DFT results

We ran r2SCAN on a Ga atom (bonded to 4 O; 3.50 Å from the defect) at an O vacancy holding one H (charge +1; as H on metal; the missing O was bonded to 3 Ga; nearest metals Ga at 1.7 Å, Ga at 2.0 Å, Ga at 2.2 Å, Ga at 3.5 Å and Ga at 3.5 Å) in amorphous InGaZnO_x (In/Ga/Zn molar ratio 1/3/2) (remark: not checked against measurements; a learned potential made the glass; without the cell's charged background, about 0.2 eV higher per unit of positive charge; with the core hole its sign may differ) and found that its initial-state Ga 1s binding-energy shift (relative to its element's mean in the defect-free film) is -0.14 eV and its initial-state Ga 1s binding-energy shift (relative to the same atom without the defect) is 0.23 eV.
When an O vacancy near the SiO2/4H-SiC(11-20) interface (z = 2.0 Å into a-SiO2 (z = 0 at interface 1), bonding neighbors: 2 Si) is calculated with HISS (remark: one site in one model; one charge is only metastable; the carrier is trapped on other atoms nearby; the same calculation in HSE06 missed its lab check), the transition level above valence band of 4H-SiC (0/-1) is 3.75 eV.